Simulation summary

With r2SCAN, we obtain for a Ga atom (bonded to 4 O; 2.95 Å from the defect) at an O vacancy holding two H (charge +2; as one H on metal and a hydroxyl; the missing O was bonded to 2 In and 1 Zn; nearest metals In at 2.1 Å, Zn at 2.1 Å, In at 2.2 Å, Ga at 2.9 Å and Zn at 3.4 Å) in a-InGaZnO4 obtained at a quenching rate of 3 K ps⁻¹ (remark: not checked against measurements; a learned potential made the glass; without the cell's charged background, about 0.2 eV higher per unit of positive charge; with the core hole its sign may differ) an initial-state contribution to the Ga 1s binding energy shift from the average over Ga atoms in the defect-free film of 0.50 eV and an initial-state Ga 1s core-level binding energy shift relative to the same atom in the defect-free structure of 0.28 eV.
With r2SCAN, we obtain for a Ga atom (bonded to 4 O; 1.57 Å from the defect) at an O vacancy holding one H (charge -1; as H on metal; the missing O was bonded to 3 Ga; nearest metals Ga at 1.3 Å, Ga at 1.6 Å, Ga at 2.6 Å, Ga at 3.5 Å and Ga at 3.5 Å) in amorphous Ga2O3 (remark: not checked against measurements; a learned potential made the glass; metals trap two of the electrons, and in HSE06 such forms are almost never as stable as charge +1; without the cell's charged background, about 0.2 eV higher per unit of positive charge; with the core hole its sign may differ) an initial-state contribution to the Ga 1s binding energy shift from the average over Ga atoms in the defect-free film of -0.17 eV and an initial-state Ga 1s core-level binding energy shift relative to the same atom in the defect-free structure of -0.01 eV.